Li4IrH3 in P-3m1
functional: r2SCAN
largest atom-resolved magnetic moment: 0.09 μ_B
μ_0M_s: 0.01 T
absolute spin polarisation at the Fermi level: 1 %
lowest energy among non-FM spin configurations, referenced to FM: 1.9 meV per magnetic atom

Rh3SrB2 in P6/mmm, No. 191
functional: phonons alone in r²SCAN, at 300 K
electron mean free path λ at room temperature (r2SCAN): 21.7 nm